crystal & space group & case & theory & remark & result \\
\hline
PtSi & Pnma & MnP-type, b < a < c, (101)[010] shear, all other stress components relaxed & PBEsol & the same calculation in r2SCAN missed its lab check; in r2SCAN the structure is unstable, or nearly so, even before it's strained; earlier instabilities weren't tested & ideal shear strength (ISS) taken as the first peak in true stress 7.91 GPa \\
Si & Fd-3m & substitutional Ge on the Si site at the 90° Shockley partial dislocation, Burgers vector 1/6⟨112⟩, line along ⟨110⟩, glide plane (111), core structure: glide set, with the single-period reconstruction, one defect per 15.4 Å of line & dielectric-dependent r2SCAN hybrid on r2SCAN geometries & the same calculation in r2SCAN missed its lab check & defect–dislocation interaction energy at defect charge q = 0, with attraction counted as positive 0.09 eV \\
amorphous form of Ga₂O₃ & - & O atom (bonded to 3 Ga; 3.12 Å from the defect) at interstitial H (charge -1; as H on metal; nearest metals Ga at 1.5 Å, Ga at 2.4 Å, Ga at 3.1 Å, Ga at 3.2 Å and Ga at 3.3 Å) & r2SCAN & not checked against measurements; a learned potential made the glass; usually not the lowest form at this charge; without the cell's charged background, about 0.2 eV higher per unit of positive charge; with the core hole its sign may differ & O 1s BE shift (initial state only) vs. mean O BE of the defect-free film -0.46 eV; initial-state oxygen 1s core-electron binding energy minus that of the same atom without the defect -0.09 eV \\
BAs & F-43m & gold on the boron sublattice at the B-core 30° Shockley partial dislocation, Burgers vector 1/6⟨112⟩, line along ⟨110⟩, glide plane (111), core structure: glide set, with its core atoms paired along the line, one defect per 13.5 Å of line & dielectric-dependent r2SCAN hybrid on r2SCAN geometries & the same calculation in r2SCAN missed its lab check in Si & defect–dislocation binding energy at midgap E_F, q = 0 at the core and q = -1 in the bulk, positive for attraction 1.82 eV \\
(111) face of bare iridium & - & ordered monolayer of the thiol C2H6S (R-SH → RS* + ½ H2, R = ethyl) & BEEF-vdW on rev-vdW-DF2 geometries & this kind of calculation missed its lab check & most favourable monolayer density in terms of energy per molecule (of 3.93, 4.49 and 5.24) 3.93 molecules/nm² \\
baddeleyite (ZrO₂) & - & lanthanum dopant on a zirconium site neighboring a carbon dopant on an oxygen site, C1-symmetric defect at the 4-fold O site, q = -1 & HSE06 at r2SCAN's lattice & - & d(C–O) at the defect 1.518 Å \\
(111) face of bare palladium & - & ordered monolayer of the carboxylic acid C9H18O2 (R-COOH → RCOO* + ½ H2, R = octyl), Γ = 4.36 molecules nm⁻², 2/cell & rev-vdW-DF2 & this kind of calculation missed its lab check; r2SCAN+rVV10's magnetism here may be an artefact; such tilts were far too large & mean tilt angle θ of the tails relative to the surface normal 40.5 ° \\
aqueous-phase [Fe(C₃H₄N₂)₂(OH)(H₂O)₃]2+ & - & octahedral, sextet, ligand bound by 2 ring N, protonated at ring N ×2; ligand, in any protonation state: imidazole & B3LYP-D4/C-PCM with no outer waters & - & highest harmonic frequency 3824 1/cm \\